Simulation summary

GGA-PBEsol run on TaNbC2 (space group P4/nmm), (100) surface, 4.7 Å film finished: WF = 4.16 eV
HSE run on NbTi5C6 (space group C2/m), (010) surface, 9.2 Å film finished: calculated bandgap = 0.00 eV
PET-OMat-S (machine-learned potential) run on tetragonal Rh8In (space group I4/mmm) finished: lowest q = 0 optical phonon frequency ν_opt (minus sign if imaginary) = 112.0 cm⁻¹
GGA-PBEsol run on trigonal RhCo (space group P-3m1), (10-10)-oriented surface, d_slab = 9.0 Å finished: WF = 4.80 eV
HSEsol run on tetragonal MgNb2Ir2 (space group P4/mbm), (100)-oriented surface, d_slab = 15.3 Å finished: WF = 4.18 eV
r²SCAN run on tetragonal Ca2LaIn9 (space group P4/mmm), Sr replacing Ca, substitution level 1/4 finished: a-axis lattice constant = 4.744 Å, c-axis length = 14.13 Å, ⟨dNN⟩ (dopant site, 12-fold coordination) = 3.367 Å, relative variation of the volume per atom = 1.532 %
r2SCAN+rVV10 run on cubic MgNbCo2 (space group Fm-3m), (110)-oriented surface, d_slab = 6.3 Å finished: mean density of states in a window of roughly ±0.2 eV centred on EF = 0.712 states/eV per atom, spin polarisation in the vicinity of the Fermi level = -23.21 %, maximum site-projected spin moment = 1.375 Bohr magnetons
LDA run on D019 WIr3 (space group P63/mmc) finished: mean density of states in a window of roughly ±0.4 eV centred on EF = 0.572 states/eV per atom